Calculated properties

DFT (PBEsol) run on Pt2RuNiSi4 [Pm] finished: spin polarisation near the Fermi level = -0.85 %, largest spin moment on one atom = 0.182 μB
vdW-DF-C09 run on ordered Hf0.5Zr0.5Se2 [P-4m2] finished: hole mass (harmonic mean over directions) = 0.269 m_e